First-principles data

HSE06 hybrid DFT run on monoclinic IrSiTe (100) (space group P21/c), slab thickness = 11.5 Å finished: mean distance to the nearest neighbour = 2.432 Å, distance between the film's outermost nuclei = 9.958 Å, shortest distance between two atoms = 2.294 Å
HISS+SOC run on YF3 (space group P-3c1), (0001) surface, 6.9 Å film finished: calculated band gap = 10.16 eV
HSEsol run on cubic YbTl3 (111) (space group Pm-3m), slab thickness = 5.4 Å (remark: doubtful: it includes the strain energy of another functional's geometry) finished: surface energy = 0.52 J/m2
PET-OMat-S (machine-learned potential) run on hexagonal FGT (Fe3GeTe2) (space group P63/mmc), neutral Fe vacancy (11-fold site), pure-element reservoirs, 36-atom supercell (remark: doubtful: it includes the strain energy of another functional's geometry) finished: formation energy = 0.65 eV
HSE06 hybrid DFT run on MgRu2Al3, (110) thin film, approximately 9 Å thick, indexed in the ordered unit cell, with Ga on the outermost Al sites finished: calculated band gap = 0.00 eV
r2SCAN meta-GGA run on tetragonal Ca2Ag4ZnGa3 (space group P-4m2), neutral Ca vacancy, pure-element reservoirs, 30-atom supercell finished: formation energy = 3.08 eV
DFT (PBEsol) run on tetragonal VCrPd14 (space group P4/mmm) (remark: doubtful) finished: lattice constant a = 5.446 Å, lattice constant c = 7.714 Å
DFT (PBEsol) run on Ca2Ni (space group Cmcm), (001) surface, 9.9 Å film finished: mean distance to the nearest neighbour = 2.644 Å, distance between the film's outermost nuclei = 8.389 Å, shortest distance between two atoms = 2.244 Å
r2SCAN+rVV10 run on trigonal MnNiSe2 (space group P-3m1), neutral Ar interstitial, 36-site supercell (remark: doubtful: the cells may be in different spin or electronic states, so their differences needn't come from the stated change) finished: net spin moment of the cell = 34.63 μB
TM run on rhombohedral VSnO2 (space group R-3m), Pb substitutional on Sn, 14.3% Pb-doped finished: density of states within about 0.4 eV of the Fermi level = 0.477 states/eV per atom, spin polarisation near the Fermi level = 74.34 %, net spin moment of the cell = 13.26 μB, largest spin moment on one atom = 1.770 μB
HSE06 hybrid DFT run on tetragonal Sr2CuCrO3S (100) (space group P4/nmm), slab thickness = 7.7 Å finished: electron affinity = 1.82 eV
PET-OMat-S (machine-learned potential) run on CsVS2 (space group C2/c) finished: shear modulus (Hill average) = 6.07 GPa, Young's modulus (Hill average) = 16.10 GPa, Poisson's ratio (Hill average) = 0.327, longitudinal speed of sound in a polycrystal = 2.694 km/s, transverse speed of sound in a polycrystal = 1.367 km/s, elastic Debye temperature = 144.1 K
vdW-DF-cx run on monoclinic Tl3BS3 (space group P21/m), Br substitutional on S (site 2 of 2), 1/12 substitution (remark: doubtful: it includes the strain energy of another functional's geometry) finished: substitution energy = 0.45 eV
BEEF-vdW run on TiTaNb3 (space group P-1), neutral Ti-on-Nb antisite (next to 4 Nb, 2 Ta and 2 Ti), 30-atom cell finished: density of states within about 0.4 eV of the Fermi level = 1.476 states/eV per atom
MACE-MPA-0 (machine-learned potential) run on triclinic Ag4In4Se3S5 (space group P1) finished: transverse speed of sound in a polycrystal = 1.617 km/s, elastic Debye temperature = 181.3 K
r2SCAN meta-GGA run on rhombohedral AuCuF6 (space group R-3) finished: volume = 13.8 Å³/atom